| Compound | Space group | Method | Remark | Magnetization M [μB/atom] |
|---|---|---|---|---|
| Ga5InN6 | Pmn21 | HSE06 | - | 0.0 |
| Sn3Ga9Li2NaP12 | P3m1 | r²SCAN+rVV10 | - | 0.0 |
| Be2Si2As3P | C2 | r²SCAN | - | 0.0 |
| lizardite-1T (Mg3Si2O9H4) | - | r²SCAN+rVV10 | - | 0.0 |
| Cr2MnO6 | P42/mnm | r²SCAN | - | 0.8 |
| LiNiPO4 | Imma | r²SCAN+U | - | 0.0 |
| Pd4YCa3 | Im-3m | r²SCAN | - | 0.0 |
| TlYTe4 | P4/nbm | r²SCAN+rVV10 | - | 0.0 |
| CoSbS | Pca21 | r²SCAN | - | 0.0 |
| VTiTlO5 | P212121 | r²SCAN+U | - | 0.0 |
| V5ReH3 | Cm | r²SCAN | - | 0.0 |
| MnAlF6 | P-1 | r²SCAN+U | the magnetic order is undecided | 0.5 |